{"formula": "tetragonal LuHgSn₂", "sg": "P4/nmm, no. 129", "case": "fixed LuGaSn₂ cell", "xc": "r2SCAN", "remark": "doubtful", "electronic DOS in a window of about ±0.2 eV centered on the Fermi energy [states/eV per atom]": 0.372}
{"formula": "cubic IrPd₇", "sg": "Fm-3m, no. 225", "xc": "GFN1-xTB (tight binding)", "longitudinal wave velocity of the polycrystalline aggregate [km/s]": 3.895, "aggregate shear-wave velocity VS [km/s]": 1.359, "elastic Debye temperature θD [K]": 183.9}
{"formula": "orthorhombic SrCu₂O₃", "sg": "Pmmn, no. 59", "case": "uniaxial [001] strain of -3%", "xc": "PBEsol", "electronic DOS in a window of about ±0.4 eV centered on the Fermi energy [states/eV per atom]": 0.306, "strain-induced change in total energy [meV atom⁻¹]": 4.110, "uniaxial normal stress (compression negative) [GPa]": -3.106}
{"formula": "monoclinic Cu₂HgSiSeS₂Te", "sg": "Cm, no. 8", "case": "uniaxial [001] strain of +2%", "xc": "r2SCAN", "orientationally averaged effective hole mass (harmonic average) [m₀]": 0.753, "strain-induced change in total energy [meV atom⁻¹]": 1.741, "uniaxial normal stress (compression negative) [GPa]": 1.253}